Computed values

crystal, space group, case, theory, DOS near EF (about ±0.2 eV) [states/eV per atom], spin polarization near the Fermi level [%], largest local magnetic moment (spin contribution) [μ_B]
Mn4GaAlB4 (manganese gallium aluminum boride), C2/m, +1.5% biaxial strain parallel to (010), LDA, 0.707, 12.81, 0.332